the aqueous cleavage of the Si-O bond of SiF3-OSi(OH)3 (a cluster model of SiO2) by water (helped by F⁻), 3 further explicit waters, etchant at 1 mol/L, associative path | ωB97M-V/SMD//B3LYP-D4 (remark: this method missed its lab check) | reactant-complex free energy at 25 °C, referenced to the free reactants 4.5 kJ/mol | ΔG for forming the first intermediate, an adduct, from the separate reactants at 25 °C -27.4 kJ/mol | Gibbs energy of the Si–O bond-forming transition state (TS2) at 25 °C measured from the reactants at infinite separation 3.6 kJ/mol | Gibbs free energy change from the separated reactants to the second intermediate, an adduct, at 25 °C -9.6 kJ/mol | ΔG‡ for H transfer via TS3 measured from the separated reactants at 25 °C 13.4 kJ/mol | Gibbs free energy change for forming the third intermediate (adduct) from the isolated reactants at 25 °C 12.0 kJ/mol
zero-bias MIM junction of FE Hf0.5Zr0.5O2(001) (Pca2_1) with Mo(110) on both sides, 8 cation planes thick, ordered alloy, bcc Mo strained to fit the film, abrupt single-domain model, polarization counted from cubic fluorite, with W in place of the metal of the electrode's first plane at its top interface, polarized toward the top interface, at the interface that the polarization points toward | r²SCAN+rVV10 (remark: not checked against measurements) | d_int (last cation plane of the film to first plane of the electrode) 2.56 angstrom | interface-plane rumpling on the electrode side 0.34 angstrom | σ_Bader (electrode half next to the interface) -0.13 e/nm² | Bader atomic charge averaged over the film's outermost O atoms -1.26 e | furthest extent of the film's oxygen beyond its last cation layer towards the electrode 0.90 angstrom
zero-bias MIM junction of FE Hf0.5Zr0.5O2(001) (Pca2_1) with W(110) on both sides, 8 cation planes thick, ordered alloy, bcc W strained to fit the film, abrupt single-domain model, polarization counted from cubic fluorite, polarized from bottom to top, with one added O atom in the bottom electrode, one per 79 Å², neutral cell, planes counted from the interface that the polarization points away from | r²SCAN+rVV10 (remark: not checked against measurements; the added atom left the layer that it was put in) | cation–anion polar displacement along the film normal in cation plane 2 0.29 angstrom | cation–anion polar displacement along the film normal in cation plane 3 0.31 angstrom | cation–anion polar displacement along the film normal in cation plane 4 0.31 angstrom | cation–anion polar displacement along the film normal in cation plane 5 0.31 angstrom | cation–anion polar displacement along the film normal in cation plane 6 0.32 angstrom | cation–anion polar displacement along the film normal in cation plane 7 0.32 angstrom
AuAl2 in Fm-3m, cubic, Sb-on-Au substitution (SbAu), chemical potentials bounded by the elemental phases or spontaneous vacancy formation, competing compounds not considered | optB86b-vdW on r²SCAN geometries (remark: not checked against measurements) | dissolution energy of Sb from bulk Sb (Au-rich) 2.11 eV | dissolution energy of Sb from bulk Sb (Al-rich) 0.79 eV